In the lab, GaSb (F-43m) shows an ionisation energy of 4.8 eV (photoemission threshold). Calculations on the (10-10) surface plane of 2H-gallium antimonide (11.4 Å thin film) with PBEsol yield an ionization potential of 4.5 eV. Measurements on SnS (Pnma) find an ionisation energy of 4.71 eV (single crystal, 300 K, XPS). Calculations on the (0 1 0) surface plane of SnS (tin monosulfide) in Pnma (6.0 Å thin film) with r²SCAN yield an ionization potential of 5.0 eV. Calculations on the (001) surface of monoclinic ZrO2 in P21/c (10.6 Å film) with HSE06@PBE yield an ionization potential of 8.4 eV. Measurements on In2O3 (Ia-3) find an ionisation energy of 8.15 eV. Calculations on the (0001) surface plane of corundum-type indium(III) oxide (4.9 Å thin film) with r²SCAN yield an ionization potential of 5.7 eV.